First-principles data

[HSE06 on r²SCAN+rVV10 geometries] In-substituted GaN in the layered hexagonal phase, kept flat, with In at 16.7% cation-site occupancy, clamped to the wurtzite phase's (0001) plane at -1% biaxial strain, one quasi-random Ga40In8N48 cell (remark: not checked against measurements): valence-band edge referenced to that of the wurtzite film, with anion-site alignment = -0.14 eV, CBM relative to the wurtzite film's CBM (anion-aligned) = 0.08 eV